compound	method	remark	log10 of the crossing frequency in s⁻¹ through a single pore from the gas at 1 bar, 25 °C	log10 of the crossing frequency in s⁻¹ through a single pore from the gas at 1 bar, 400 °C
one neon atom on suspended defect-free monolayer 1H-MoSe₂	transition-state theory on RPBE-D3(0) on r²SCAN+rVV10 geometries	not checked against measurements; rough, by a factor of ten or more; no tunnelling	-117.6	-48.7